First-principles data

1. orthorhombic Cd$_{2}$Cs$_{3}$Cl$_{4}$F$_{3}$ (Imm2): HSE06 calculated least direct gap 5.06 eV, calculated band gap with spin-orbit coupling 4.70 eV
2. Gd2Re2C3 (C2/m): r2SCAN states at the Fermi level 0.35 per eV per atom
3. tetragonal cerium oxytelluride (I4/mmm): r2SCAN field gradient Vzz (O) 0.48 ×10²¹ V/m², field gradient's asymmetry (O) 0.65, quadrupole coupling size (O) 0.297 MHz, highest NQR line (O) 0.083 MHz, field gradient Vzz (Te) -1.14 ×10²¹ V/m², field gradient's asymmetry (Te) 0.49
4. LiMnNp2O8 (Cmmm): r2SCAN calculated least direct gap 0.84 eV, calculated band gap with spin-orbit coupling 0.73 eV
5. rhombohedral BiSn$_{2}$Ag (R$\bar{3}$m): r²SCAN+rVV10 calculated band gap 0.00 eV
6. BeICl (C2/m): r²SCAN+rVV10 shifted to the HSE06 gap onset of direct absorption at 1 per μm 6.07 eV, calculated onset above band gap 0.28 eV, onset of direct absorption at 10 per μm 6.38 eV, direct absorption at 589 nm 0.00 per μm, efficiency of an ideal solar cell 0.5 μm thick by direct absorption 0.0 %
7. rhombohedral Pt$_{4}$MgSc$_{2}$Y (R$\bar{3}$m): r2SCAN unscreened plasma energy of free electrons 5.19 eV, least unscreened plasma energy over polarisations 4.98 eV, lowest plasmon 11.98 eV, plasmonic quality −ε1/ε2 at 633 nm 0.70, sunlight absorbed by an opaque piece 33 %, daylight through a 10 nm film 38 %
8. orthorhombic Rh$_{4}$La$_{2}$Sb$_{3}$ (Cmce): r2SCAN absorption of a small sphere in water (400 to 700 nm) 14 μm²/μm³, absorption of a small sphere in water (700 to 1350 nm) 5.6 μm²/μm³
9. monoclinic Mo$_{2}$KO$_{2}$Cl$_{7}$ (C2/c): r²SCAN+U+rVV10 electron mass (at 2° from c) 9.8 m_e, electron mass (along b) 15 m_e, electron mass (at 2° from the normal to the bc plane) 25 m_e
10. Ba3SrCa2S6 (C2/m): r²SCAN+rVV10 field gradient Vzz (Sr) 2.30 ×10²¹ V/m², field gradient's asymmetry (Sr) 0.04, quadrupole coupling size (Sr) 17.0 MHz, highest NQR line (Sr) 2.83 MHz, field gradient Vzz (Ca) 0.53 ×10²¹ V/m², field gradient's asymmetry (Ca) 0.07
11. trigonal Ga$_{2}$AgRbCl$_{8}$ (P$\bar{3}$): HSE06 calculated least direct gap 4.69 eV, calculated band gap with spin-orbit coupling 4.59 eV
12. hexagonal LuRbTe$_{2}$ (P6$_{3}$/mmc): r²SCAN+rVV10 shifted to the HSE06 gap refractive index at 589 nm (across c) 2.78, refractive index at 589 nm (along c) 2.57
13. rhombohedral Pd$_{12}$Ti$_{6}$Mg (R$\bar{3}$): r2SCAN calculated band gap 0.00 eV
14. rhombohedral PdNi$_{3}$O$_{6}$ (R3): r²SCAN+U shifted to the HSE06 gap refractive index at 589 nm (across c) 3.82, refractive index at 589 nm (along c) 3.85
15. monoclinic Nd$_{5}$As$_{2}$O$_{10}$Cl (C2/m): r²SCAN shifted to the HSE06 gap refractive index at long wavelengths 1.99, electronic permittivity 3.98, refractive index at 589 nm 2.04, birefringence at long wavelengths 0.075, birefringence at 589 nm 0.081, Abbe number 34
16. tetragonal AuTiZr$_{2}$O (P4/mmm): r2SCAN magnetic moment 0.00 μB/atom